amorphous Si88Ta12 oxide; a learned potential; mass per unit volume 2.798 g cm⁻³; atom density 64.910 atoms/nm³; mean cation coordination number 4.116
amorphous (Al2O3)0.905(SrO)0.095; r2SCAN+rVV10 (remark: a learned potential made the glass); mass per unit volume 3.32 g cm⁻³
amorphous (HfO2)0.844(Al2O3)0.156; r2SCAN+rVV10 (remark: a learned potential made the glass); density (d) 8.130 g cm⁻³; E-modulus 154.671 GPa; mean cation coordination number 5.967; mean bond length ⟨d⟩ 2.044 angstrom; per-atom formation energy -3.598 eV/atom
amorphous (Al2O3)0.399(ZnO)0.517(SiO2)0.084; r2SCAN+rVV10 (remark: a learned potential made the glass); density (d) 3.846 g cm⁻³; E-modulus 122.170 GPa; mean cation coordination number 4.348; mean bond length ⟨d⟩ 1.858 angstrom; per-atom formation energy -2.667 eV/atom